Computed values

monoclinic Li<sub>2</sub>Ge<sub>2</sub>S<sub>3</sub> in C2/m, at the lattice parameters of Li<sub>2</sub>Ge<sub>2</sub>Se<sub>3</sub> by rVV10 -> calculated E<sub>g</sub> (direct) 1.028 eV